| Crystal | Space group | Theory | Calculated E_g^dir [eV] |
|---|---|---|---|
| Zn6Ge3Se5S7 | Cm | hybrid DFT (HSE06) | 3.12 |